First-principles data

According to DD-r2SCANH with spin-orbit coupling, monoclinic Ba2SiTe2S2 (P21/m) has a computed VBM–CBM gap of 2.7 eV. At the r2SCAN level, tetragonal cesium nickel aluminum phosphide CsNi14Al8P2 (P4/mmm) shows a net spin moment of 0.0 Bohr magnetons per atom. According to r2SCANh, triclinic Cs7CaTe5F23 (P-1) has a computed minimum vertical gap between the valence and conduction bands of 2.61 eV, a theoretical density of 4.03 g/cm^3 and an E_compound − E_competing phases of 127 meV per atom. At the r2SCAN level, monoclinic thallium molybdenum oxide Tl2MoO6 (P2/c) shows a net spin moment of 0.0 Bohr magnetons per atom.